Calculated properties

compound & system & functional & remark & energy relative to 0.625 perovskite SrTiO3 + 0.375 perovskite YAlO3 [meV per formula unit] \\
\hline
perovskite-type SrTiO$_{3}$ in which yttrium replaces 3 of the strontium atoms and aluminum replaces 3 of the titanium atoms in 8 formula units & single quasirandom configuration, fully relaxed at zero pressure & GGA-PBEsol & not checked against measurements & 171.9 \\